OH-terminated amorphous HfO2 (6.7 OH nm⁻²), reaction O-H* + ZrCp(NMe2)3 → O-Zr(C5H5)(NMe2)2* + HNMe2 (ZrCp(NMe2)3 = (cyclopentadienyl)tris(dimethylamido)zirconium) at a full inhibitor layer of (dimethylamino)trimethylsilane (bound by SiMe3(NMe2) + H* → SiC3H9* + C2H7N; 2.5 per nm²), less one molecule per cell,, supercell area 1.19 nm², p_gas = 10 Pa | transition-state theory on r2SCAN+rVV10 (remark: not checked against measurements; a higher saddle may lie on the way; an unconfirmed saddle; one patch of a glass that a learned potential made; the separated products may be too high; with estimated vibrations) | log10(r_net / s⁻¹) per site at 150 °C, competing reactions neglected -0.5 | log10(r_net / s⁻¹) per site at 250 °C, competing reactions neglected -1.5 | log10(r_net / s⁻¹) per site at 350 °C, competing reactions neglected -2.2